Computed values

Q: What does rev-vdW-DF2 give for Ti(HI)(NH) adsorbed on TiN(100) exposing both N and Ti atoms?
A: The net atoms-in-molecules (AIM) charge of the adsorbate is -0.06 e, the work function change upon adsorption at one adsorbate per 1.07 nm² is 0.34 eV and the harmonic ν_max of the adsorbate is 3425 cm^-1.

Q: What does rev-vdW-DF2 give for Mo(cyclo[CCHCHCHCHCH]) adsorbed on Si-terminated hexagonal MoSi2(10-11)?
A: The net atoms-in-molecules (AIM) charge of the adsorbate is -0.34 e, the work function change upon adsorption at one adsorbate per 1.07 nm² is -1.06 eV and the harmonic ν_max of the adsorbate is 3110 cm^-1.

Task: estimate the rev-vdW-DF2 result for BI/Mo(110) (remark: some starts fell apart, so it may be short-lived).
Answer: net atoms-in-molecules (AIM) charge of the adsorbate -0.72 e, work function change upon adsorption at one adsorbate per 1.12 nm² -0.14 eV and harmonic ν_max of the adsorbate 668 cm^-1

Q: What does r²SCAN+rVV10 give for atomic Cl adsorbed on Si(111), with one OH on each top Si atom (surface coverage 0.87 /nm²) (remark: a self-trapped state could be lower; the gap nearly closes, so it's sensitive to the cell and method; an idealized termination; some Bader basins are ill defined)?
A: The net QTAIM charge of the adsorbate is -0.72 e.

Q: What does r²SCAN+rVV10 give for 1,2,4-triazole adsorbed on 4H-SiC(0001), with one OH on each top Si atom (not dissociated, surface concentration 1.02E14 cm-2) (remark: an idealized termination)?
A: The net QTAIM charge of the adsorbate is 0.03 e and the adsorbate-induced shift of the vacuum level is 0.31 eV.

Task: estimate the rev-vdW-DF2 result for Ti(CH2)(ads) on TiSi(210) (Si-term., b < c < a).
Answer: net atoms-in-molecules (AIM) charge of the adsorbate -0.23 e, work function change upon adsorption at one adsorbate per 0.97 nm² -0.88 eV and harmonic ν_max of the adsorbate 2916 cm^-1

Task: estimate the rev-vdW-DF2 result for CCHCH2CHCCH2CH2CO/Ir(111).
Answer: net atoms-in-molecules (AIM) charge of the adsorbate -0.78 e, work function change upon adsorption at one adsorbate per 1.03 nm² -1.21 eV and harmonic ν_max of the adsorbate 3029 cm^-1

Task: estimate the rev-vdW-DF2 result for cyclo[C(CH(CH2)2)CCHC(CH3)(O)CCH](ads) on Ru(10-15).
Answer: net atoms-in-molecules (AIM) charge of the adsorbate -1.73 e, work function change upon adsorption at one adsorbate per 1.69 nm² -0.49 eV and harmonic ν_max of the adsorbate 3014 cm^-1